Computed values

We ran DFT-r2SCAN on V4GaPN2 in P-6m2, No. 187 and found that its magnetic moment per atom is 0.0 μ_B/atom.